Calculated properties

| Formula | Case | Method | Remark | Result |
|---|---|---|---|---|
| F-decorated •Si≡Si_3 center in the near-interface region of a HfSiO4/Si(001) stack | 0.6 Å inside the Si from interface 2, where its bottom (001) surface meets HfSiO4 | HISS | one site in one model; the site was built around H, so may be tight; a lower structure may be missing; not checked against measurements | energy required to remove the F atom to a free neutral atom at fixed defect charge 0 5.76 eV; binding energy relative to an isolated F atom with the Fermi level at the Si valence band maximum (positive = bound) 5.55 eV; fluorine binding energy referenced to the free atom for a Fermi level in the middle of the silicon band gap (positive when bound) 5.76 eV; energy gained on binding a free fluorine atom when the Fermi level lies at the conduction band minimum of silicon 5.56 eV |
| an N dangling bond (backed by three Ga) with added F near the interface of Al2SiO5 on GaN(0001) | 1.2 Å into the GaN from interface 2, the N face, (000-1), of GaN against Al2SiO5 | HSE06 | one site in one model; the site was built around H, so may be tight; a lower structure may be missing; not checked against measurements | energy required to remove the F atom to a free neutral atom at fixed defect charge 0 2.53 eV |
| nitrogen vacancy with an added fluorine atom near the interface of Al2O3 deposited on Al0.25Ga0.75N(0001) | 1.5 Å into the Al0.25Ga0.75N from its (0001) gallium-face interface with Al2O3 (interface 1) | HSE06 | one site in one model; not checked against measurements | energy required to remove the F atom to a free neutral atom at fixed defect charge 0 5.29 eV |
| C on Si's site with added F near the interface of nitrided SiO2 on the polar faces of 4H-SiC | interface 1 of nitrided SiO2 on Si-face 4H-SiC (0001), 3.2 Å into the 4H-SiC | r²SCAN | one site in one model; the passivant doesn't stay bonded at the defect; not checked against measurements | energy required to remove the F atom to a free neutral atom at fixed defect charge +1 2.13 eV; Eb(F) (free-atom reference, EF = EV of 4H-SiC, positive if bound) 2.13 eV |